the reaction Rh(cod)(Cp)* + H* → Rh(cod)* + CpH* on Rh(211) precovered with 11.2 H per nm², 1.78 nm² cell, cod: 1,5-cyclooctadiene / rev-vdW-DF2 (remark: the barrier may be too high, as the path starts above the reactants' lowest state; the barrier may be too low, as DFT didn't follow the whole path; DFT didn't follow the whole path) / breaking Rh-C bond distance at the TS 2.15 angstrom / C···H distance in the TS geometry (bond making) 1.46 angstrom / TS imaginary mode frequency with a frozen slab (absolute value) 836 cm^-1 / Bader charge on the adsorbate in the transition state (net) -0.02 e / E_ZPE(TS) − E_ZPE(IS) -0.12 eV